{"formula": "isolated slab with 8 metal-atom layers built from bulk P21/c Hf0.5Zr0.5O2 in the (110) orientation", "case": "cations ordered in alternating Hf and Zr planes, 3 NH3 per surface, in-plane cell area 38 Å²", "xc": "LDA on r2SCAN+rVV10 geometries", "remark": "not checked against measurements; some molecules are loosely bound and turn easily; sensitive to the arrangement of H", "magnitude of the difference between its faces' vacuum levels [eV]": 0.04}
{"formula": "a free-standing (010) film of 6 cation layers cut from antipolar orthorhombic (Pbca) ZrO2", "case": "indexed on a 10.1 × 5.3 × 5.1 Å cell, with 2 HF taken up on each face per 51 Å² cell", "xc": "r2SCAN on r2SCAN+rVV10 geometries", "remark": "not checked against measurements; sensitive to the arrangement of H", "magnitude of the difference between its faces' vacuum levels [eV]": 0.01}
{"formula": "a free-standing (011) film of 8 cation layers cut from non-polar orthorhombic (Pbcn) HfO2", "case": "indexed on a 4.9 × 5.7 × 5.2 Å cell, with 2 H2O taken up on each face per 38 Å² cell", "xc": "r2SCAN on r2SCAN+rVV10 geometries", "remark": "not checked against measurements; sensitive to the arrangement of H", "magnitude of the difference between its faces' vacuum levels [eV]": 0.04}